Simulation summary

1. WZnAl2 [I-4m2], +2% biaxial strain in the (001) plane: DFT (PBEsol) (remark: without LO-TO splitting) top optical phonon 331 cm⁻¹
2. CsCa2InCl6 [R3]: DFT (PBEsol) energy of formation -2.07 eV per atom